Compound	Space group	System	Method	Remark	Result
SnHfTe4	I-4	-	DFT (r2SCAN)	without LO-TO splitting	top zone-centre optical mode 190 cm^-1
Sc2SeS	R-3m	-	DFT (r2SCAN)	-	min. optical phonon freq. at Γ (imag. as negative) 165.8 cm^-1
Mg3Nb2O8	C2/m	-4.5% uniaxial strain along [001], other dimensions held	DFT (r2SCAN)	without LO-TO splitting	top zone-centre optical mode 873 cm^-1
KNaMg2As2	P4mm	-	r2SCAN+D4	-	min. optical phonon freq. at Γ (imag. as negative) 85.99 cm^-1; one-third of the trace of the high-frequency dielectric tensor 6.339; directionally averaged long-wavelength refractive index 2.518